Computed values

Crystal  System  Theory  Result
gaseous NbCl5(PMe3)⁻  doublet, anion of: pentachloro(trimethylphosphine)niobium  ωB97X-D3(BJ)  shortest central atom–ligand distance d(Nb–Cl) 2.361 Å; longest Nb–Cl distance from the central atom to a ligand 2.423 Å; niobium–phosphorus distance 2.612 Å; minimum bond angle θ(Cl–Nb–Cl) 88 deg; maximum Cl–Nb–Cl valence angle 173 deg; minimum Cl-Nb-P angle 76 deg
gaseous NbCl5(thf)⁺  doublet, cation of: pentachloro(tetrahydrofuran)niobium  ωB97X-D3(BJ)  shortest central atom–ligand distance d(Nb–Cl) 2.218 Å; longest Nb–Cl distance from the central atom to a ligand 2.456 Å; niobium–oxygen distance 2.174 Å; minimum bond angle θ(Cl–Nb–Cl) 62 deg; maximum Cl–Nb–Cl valence angle 155 deg; minimum Cl-Nb-O angle 82 deg